In2S(10-10) slab [#157], film thickness 11.4 Å by BEEF-vdW -> ionization potential 4.4 eV
L12 UAl3(111) slab, film thickness 12.2 Å by PET-OMat-S (machine-learned potential) (remark: not the ground state) -> surface energy 1.3 J/m²
Hf5MnFe4(101) slab [#123], film thickness 12.2 Å by DFT-PBEsol -> surface energy 3.0 J/m²
SiO2 [P21], Pd substituting for Si (site 2 of 2), 1 in 16 by SOGGA11-X -> calculated gap between filled and empty levels 3.936 eV, net spin moment of the cell 2 μB, largest spin moment on one atom 0.825 μB